Simulation summary

According to MACE-MPA-0 (machine-learned potential), AgNi2VS4 (space group P-42m) (+1.2% uniaxial strain along [110]) has a ΔE vs. the undeformed cell of 0.368 meV/atom and an axial stress under uniaxial loading (tensile positive) of 0.489 GPa.

At the PET-MAD-S 1.6 (machine-learned potential) level, Sr2RuGa (space group R3m) (under biaxial strain of +1.5% in the (0001) plane) shows a ΔE vs. the undeformed cell of 4.781 meV/atom and an average in-plane stress (tensile positive) of 1.496 GPa.